* Sr6N2OF3 [C2/m], neutral interstitial copper (Cu_i), 36-atom cell, from the pure elements: r2SCAN meta-GGA energy of formation 2.37 eV
* epsilon-indium monoselenide, ruthenium on the selenium site (Ru_Se) (site 1 of 2), 1 in 16: DFT-LDA (remark: doubtful: it includes the strain energy of another functional's geometry) substitution energy 4.27 eV